Calculated properties

the reaction Rh(acac)3* → Rh(CH3C(O)CHC(CH2)O)(acac)2* + H* on Rh(111) precovered with 3.2 C2H5 per nm², 1.57 nm² cell, acac: acetylacetonate
functional: rev-vdW-DF2
remark: this method missed its lab check on clean surfaces' barriers
activation energy from the adsorbed reactant: 0.51 eV
change in apparent activation energy relative to the clean surface, both measured from the gas phase: 0.91 eV